DFT results

At the LDA level, GaBiS4 (space group Cmmm) shows a lowest optical phonon at the zone centre (negative if imaginary) of -108.2 cm⁻¹.